DFT (r2SCAN) gives Ag2Ru2O7 in C2/m a net magnetization of 0.00 Bohr magnetons per atom.
DFT (r2SCAN) predicts that DyCuSn in P63/mmc has an average Bader volume of Dy of 17.7 Å^3, an average Bader volume of Cu of 18.1 Å^3 and an average Bader volume of Sn of 29.0 Å^3.